a mean-field microkinetic model on optB88-vdW//rev-vdW-DF2 (worse than guessing on published processes) predicts that thermal ALD of cobalt on a Co(0001) surface from Co(iPr-amd)2 (iPr-amd = N,N'-diisopropylacetamidinate) followed by H2O2 (doses: 10 Pa for 2 s then 100 Pa for 10 s, with 5 s purges, iPr-amd: N,N'-diisopropylacetamidinate) (remark: this model missed its lab check; the precursor already loosens a ligand as it lands; the model has no sink for the precursor's carbon, so any that stays limits growth; saturation is unsure, as dense layers rebuild the surface; no growth of Co, with solid Co3O4 favoured; that may be false, as this functional puts deposition too far uphill) has a net Co growth per cycle (300 °C) of 0.0076 atoms/nm². a mean-field microkinetic model on r²SCAN+rVV10//rev-vdW-DF2 (worse than guessing on published processes) predicts that thermal ALD of CoSi2 on Co/Si-terminated CoSi2(110) from CoCl2, then SiH3CH3 (doses: 10 Pa for 2 s then 100 Pa for 10 s, with 5 s purges) (remark: this model missed its lab check; growth may be false or begin too cold, as the functionals may put it too far downhill; growth from the precursor alone may be false; some by-products' volatility is assumed; saturation is unsure, as dense layers rebuild the surface; self-limited growth, off the film's composition) has a net Co growth per cycle (200 °C) of 11 atoms/nm² and a net Si growth per cycle (200 °C) of 0.00 atoms/nm².